| formula | symmetry | system | functional | remark | result |
|---|---|---|---|---|---|
| hydroxylated monoclinic HfO2(-111), with 2.3 terminal OH and 2.3 bridging OH per nm² | - | band of the wag of H bonded to Hf and Si (mixed with the bend of OH bonded to two Hf; the lower in wavenumber of 2 such; one mode per cell) at the reacting site after the step O-H* + SiH3(NSi2H6) → O-SiH3* + disilazane, 1.3 nm² cell | r2SCAN+rVV10 | the product may have lower forms | weight of the assigned motion in the band 44 % |
| NiCl$_2$(ads) → NiCl(ads) + Cl(ads) on NiSi$_2$(111) (Si termination, Ni precoverage 15.6 nm⁻²) | - | supercell area of 1.15 nm² | harmonic transition-state theory on rev-vdW-DF2 | this method missed its lab check on clean surfaces' barriers | log10 k$_f$(200 °C) in s⁻¹ 7.9; log10 k$_f$(300 °C) in s⁻¹ 8.7; log10 k$_f$(400 °C) in s⁻¹ 9.3; common logarithm of the rate constant of the back reaction in s⁻¹ per site, at 300 °C and unit coverages 11.4; base-10 logarithm of the reactive sticking coefficient at 300 °C 0.0 |
| gaseous Mo(CO)5(N2) | - | name: pentacarbonyl(dinitrogen)molybdenum | G0W0@ωB97X-D3(BJ)//ωB97X-D3(BJ) | not checked against measurements | binding energy of occupied level 13 counted down from the HOMO, degenerate levels counted once 19.1 eV; binding energy of occupied level 14 counted down from the HOMO, degenerate levels counted once 20.0 eV; binding energy of occupied level 15 counted down from the HOMO, degenerate levels counted once 34.6 eV; binding energy of occupied level 16 counted down from the HOMO, degenerate levels counted once 35.1 eV |
| Ni(acac)2 adsorbed on Al/Ni-terminated NiAl(110) precovered with 4.9 C2H5 per nm² | - | 1.64 nm² cell, acac: acetylacetonate | rev-vdW-DF2 | this method missed its lab check on clean surfaces; it binds differently on the clean surface | weakening of adsorption relative to the clean surface (positive if weaker) 1.02 eV |
| uncovered (110) face of molybdenum | - | Cl atom (bonded to W, and to Mo of the surface; one of 2 alike) of intact adsorbed WCl5, adsorbate coverage of 0.89 per nm² | r2SCAN ΔSCF on r2SCAN+rVV10 geometries | its lab check passed, but had no case like this; at best metastable, as a reacted form is lower | Cl 2p3/2 BE (vs. E$_F$, one-point calibration to experiment) 198.74 eV |
| orthorhombic titanium disilicide | Fddd, No. 70 | randomly distributed substitutional Sn on Si sites, c = 6.2/100 per lattice site, or 9% relative to Si sites only | LDA on PBEsol geometries | - | g(E$_F$), electronic density of states per atom at the Fermi level 0.39 states/(eV atom) |
| cubic yttrium oxide | Ia$\bar{3}$, No. 206 | Ge atom occupying an Y lattice site adjacent to an Al atom occupying an Y lattice site (GeY–AlY), charge 0, spin 1/2, on the Y site with 6 O at a mean 2.28 Å and the Y site with 6 O at a mean 2.28 Å, about C1 symmetry, nucleus: Y with 6 O at 2.25 to 2.37 Å, 3.79 Å from the atom with the most spin | PBEsol on HSE06 geometries | this charge is never the stable one | Voronoi atomic spin population ρ 0.009 electrons |
| gaseous SbCl2(OtBu)⁺ | - | doublet, cation of: (tert-butoxo)dichloroantimony | ωB97X-D3(BJ) | the ion is at best metastable | minimum center–ligand bond length r(Sb–Cl) 2.269 Å; longest Sb–Cl distance from the central atom to a ligand 2.292 Å; interatomic distance d(Sb-O) 2.109 Å; angle between two Sb–Cl bonds 98 °; smallest Cl–Sb–O bond angle 90 °; maximum bond angle θ(Cl-Sb-O) 95 ° |
| F on the O sublattice in amorphous HfO$_2$/amorphous SiO$_2$ between TiN(001) electrodes with 1.7 excess O per square nanometre | - | 7.5 Å from the electrode's outer plane at interface 1 (with the amorphous HfO2), in the amorphous HfO2, at a site bonded to 3 Hf, 8.6×10¹³ per cm² | LAK | one site in one model; includes a wider rearrangement of the stack; not checked against measurements | formation energy at the metal gate Fermi level, chemical potentials from F$_2$ and O$_2$ molecules 1.40 eV |
| bare Ru(10$\bar{1}$0) following sulfur adsorption, 8.7 × 10¹⁴ cm⁻² S added | - | reaction S(g) → S(surface), 0.92 nm² supercell | RPBE//r2SCAN+rVV10 | r2SCAN+rVV10 missed its lab check; r2SCAN+rVV10's magnetism here may be an artefact | mean energy of reaction for building up this coverage from zero -5.03 eV |
| zinc-blende indium phosphide | F$\bar{4}$3m, No. 216 | Pt atom occupying an In lattice site (PtIn), in the q = -1 charge state | r2SCAN + T-matrix | not checked against measurements; the defect's scattering is probably a little low; a charged defect's resonance can depend on the cell's size; rough, as its electronic state depends on the k-points | lowest frequency of resonant phonon scattering, identified from phase shifts, sharp or broad 1.4 THz |
| cubic cuprous oxide | Pn$\bar{3}$m, No. 224 | H interstitial defect (H$_{\mathrm{i}}$), spin-polarized, total moment 0 μB at charge state +1 and 1 μB at charge state 0, not the lowest-energy structure but a metastable one at charge state 0 | r²SCAN | such energies were too low in their lab check | vertical optical ionization energy, electron to the conduction band, initial charge state 0 0.77 eV |
| cubic ordered Mg$_{0.75}$Cd$_{0.25}$Te | P$\bar{4}$3m, No. 215 | C interstitial defect (C$_{\mathrm{i}}$), ordered compound, μ$_i$ set to the pure elements | HSE06 | a lower state may be missing; not checked against measurements | formation energy for E$_F$ in the middle of the band gap 5.42 eV; favoured charge state with the Fermi energy at the middle of the band gap 0.00 e; formation energy in the +3 charge state with the Fermi level at the valence band maximum 4.03 eV; formation energy in the +2 charge state with the Fermi level at the valence band maximum 4.26 eV; formation energy in the +1 charge state with the Fermi level at the valence band maximum 4.49 eV; formation energy in the 0 charge state with the Fermi level at the valence band maximum 5.42 eV |
| adsorbate-free ($\bar{1}$11) face of monoclinic-phase ZrO$_2$ | - | band of the rock of CH3 bonded to Si (the higher in wavenumber of 2 such; 3 modes per cell) at the reacting site after the step SiMe3(NMe2) → SiMe3* + NMe2*, 1.3 nm² surface cell | r2SCAN+rVV10 | the product may have lower forms | weight of the assigned motion in the band 69 % |
| second intermediate along the NH$_3$-mediated Si–N hydrolysis pathway of an aqueous Si(NH$_2$)(OH)$_2$-NH$_2$ cluster representing Si3N4 | - | 3 further explicit waters, etchant at 1 mol/L, associative path; at this point: adduct | ωB97M-V/SMD//B3LYP-D4 | - | Si(central)–N(leaving) Wiberg index 0.39; IAO-derived charge of the silicon center 1.81 e; IAO charge on the leaving N -0.76 e |
| reaction Pt(CH3C(O)CHC(CH2)O)(acac)* → Pt(acac)* + CH3C(O)CHC(CH2)O* on Si-terminated PtSi(011) (axes b < a < c) | - | acac: acetylacetonate | rev-vdW-DF2 | - | imaginary frequency of the transition state (magnitude, rigid slab) 29 cm-1 |
| 4H-silicon carbide | P6$_3$mc, No. 186 | Cl atom occupying a C lattice site adjacent to antisite C on the Si sublattice (ClC–CSi), most stable geometry for each charge state | HSE06 | its two charges lie on unlike sites or axes; not checked against measurements | E(+3/+2) - E$_{VBM}$ 0.90 eV; dε(+3/+2)/dP, referenced to the VBM 2 meV/GPa; pressure coefficient of the (+3/+2) transition level relative to the conduction band, as depth below the CBM 1 meV/GPa |
| cubic diamond (carbon) | - | N on a lattice site adjacent to Ge on a lattice site (NC–GeC), charge 0, spin 1/2, about Cs symmetry, nucleus: C with 3 C at 1.49 Å, with the most spin | HSE06 | - | isotropic ¹³C hyperfine coupling constant 181 MHz; ¹³C anisotropic hyperfine parameter b (A∥ = a + 2b) 68.4 MHz; Voronoi atomic spin population ρ 0.574 electrons; site-projected net spin of s character (PAW sphere) 0.037 electrons; l = 1 component of the spin population in the atom's PAW sphere 0.372 electrons |
| HfZrO4 | Pc | F on O's site, polar orthorhombic phase, Hf and Zr in alternate (001) planes, charge 0, at a 3-fold site of O, C1 symmetry, atom: the defect's F, with 2 Zr, 1 Hf and 3 O as neighbours | r²SCAN | - | largest wavenumber from the one-atom partial Hessian (rest of the lattice frozen) 418 cm-1; ν̃_E (intermediate-stiffness axis, all other atoms fixed) 323 cm-1; Einstein wavenumber along the softest principal axis (all other atoms fixed) 227 cm-1 |
| SiCl4 adsorbed on Co/Si-terminated CoSi(100) precovered with 1.9 (EtCp) per nm² | - | 1.56 nm² cell | rev-vdW-DF2 | this method missed its lab check on clean surfaces | E$_{ads}$ (negative if bound) -0.53 eV |
| P on Ti's site in amorphous Ti42Si8N50 | - | mean over sites | RPBE on r2SCAN geometries | not checked against measurements; a learned potential made the glass | energy of substitution with P and Ti chemical potentials taken from the bulk elements 3.15 eV |
| amorphous form of InGaZnO$_4$ | - | Ga atom (bonded to 4 O; 2.98 Å from the defect) at an O vacancy holding one H (charge -1; as H on metal; the missing O was bonded to 2 In and 2 Zn; nearest metals Zn at 1.8 Å, Zn at 2.0 Å, In at 2.1 Å, In at 2.6 Å and Zn at 3.8 Å) | r²SCAN | not checked against measurements; a learned potential made the glass; it may ionize in a larger cell; metals trap two of the electrons, and in HSE06 such forms are almost never as stable as charge +1; without the cell's charged background, about 0.2 eV higher per unit of positive charge; with the core hole its sign may differ | Ga 1s BE shift (initial state only) vs. mean Ga BE of the defect-free film 0.09 eV; Ga 1s binding energy shift without final-state effects, relative to the same atom in the absence of the defect 0.21 eV |
| inverse spinel zinc orthostannate | P4$_1$22, No. 91 | Re atom occupying a Zn lattice site (ReZn), site 4a, first coordination shell 6 × O, average site–O distance 2.13 Å | HSE06 | spin-orbit coupling matters here, and is left out; less sure for a partly filled d or f shell; the host's gap may be too narrow | E(+4/+3) - E$_{VBM}$ 0.62 eV; E$_{CBM}$ - E(+4/+3) 2.69 eV; E(+3/+2) - E$_{VBM}$ 1.11 eV; E$_{CBM}$ - E(+3/+2) 2.20 eV |
| amorphous indium-zinc oxide (2:1 In:Zn) | - | O atom (bonded to 3 In and 1 Zn; 3.02 Å from the defect) at an O vacancy with one H 3.7 Å away (charge -1; as H on metal; the missing O was bonded to 1 In and 2 Zn; the metals nearest to the vacant site are Zn at 1.7 Å, In at 1.8 Å, Zn at 1.8 Å, Zn at 3.0 Å and In at 3.4 Å) | LAK on r2SCAN geometries | such values missed their lab check; a learned potential made the glass; it may ionize in a larger cell; metals trap two of the electrons, and in HSE06 such forms are almost never as stable as charge +1 | oxygen-17 quadrupolar coupling C_Q 2.23 MHz |